DFT results

According to DFT (r2SCAN), the (321) surface of Pm4Si3 (I-43d) has a surface energy of 1.2 J/m².

At the DFT (r2SCAN) level, the (110) surface of Nb3GaSi (Cmmm) shows a surface energy of 2.4 J/m².

According to DFT (r2SCAN), the (103) surface of Al2CTe (I-42d) has a surface energy of 1.1 J/m².

According to r²SCAN+rVV10, a (100)-oriented surface of monoclinic SiI2Br (C2/m, No. 12) has a surface energy of 0.1 J/m².